Computed values

Compound, Symmetry, Case, Method, Work function [eV]
trigonal Hf3C2N, "P-3m1, No. 164", "(10-10) surface, slab thickness = 5.6 Å", r²SCAN+SOC, 4.35